First-principles data

We ran r2SCAN on NaLi5Ga7AlSb2Te12 [P1] and found that its B_0 is 33 GPa. When RbNaNi2Ir2AlSi3 [P4mm] is calculated with r²SCAN+rVV10, the mass density is 6.61 g/cc, the formation energy with respect to competing phases is 155 meV atom⁻¹, the atomisation energy per atom is 4.92 eV atom⁻¹ and the electronic DOS g(E_F) is 0.44 per eV per atom.